An F atom (in F5Mo; bonded to Mo, and to In of the surface; F-Mo 2.08 Å, F-surface In 2.12 Å) of reacted MoF6 (split into F5MoO (with O from the slab, on In) and F (on In)) on fluorinated bixbyite In₂O₃(111) slab with 3.4 bridge-site F atoms per nm² of surface (coverage 0.56 per nm²) was studied in r2SCAN+rVV10 (remark: other products may be lower), where its z coordinate relative to the highest non-hydrogen atom of the slab without adsorbate equals 0.9 Å.

Within r2SCAN+rVV10, a C atom (bonded to H, 2 C and Co; one of 5 alike) of intact adsorbed CoCp(CO)2 on Ir(111) with a quarter monolayer of O adsorbed at fcc hollows in a (2×2) pattern (coverage 0.98 per nm²) (remark: at best metastable, as a reacted form is lower; a bond of the surface opens) is found to have a z coordinate relative to the highest non-hydrogen atom of the slab without adsorbate of 1.9 Å.

A Cl atom (bonded to Si, and to Ga of the surface; Cl-Si 2.13 Å, Cl-surface Ga 2.53 Å; one of 2 alike) of intact adsorbed Si2Cl6 on bare GaN(10-10) (coverage 1.01 per nm²) was studied in r2SCAN+rVV10 (remark: partly dissociated, with a bond stretched by over 18%; at best metastable, as a reacted form is lower), where its z coordinate relative to the highest non-hydrogen atom of the slab without adsorbate equals 2.3 Å.